DFT results

CaAs2Se4 (P4/mmm); r²SCAN; cell volume per atom 27.0 A^3/atom